## MnN₂Sr (space group Pbca, #61)
r²SCAN results
cell volume per atom: 14.3 Å^3/atom

## CoGa₃ (space group P4₂/mnm, #136), temperature: 300, doping: 20
r²SCAN results
Fermi surface complexity factor at 300 K for an electron concentration of 10²⁰ cm⁻³: 4.5
N_v*K* for holes (p = 10²⁰ cm⁻³, T = 300 K): 2.4
two-signed Seebeck coefficient at 300 K: 0.0 μV K⁻¹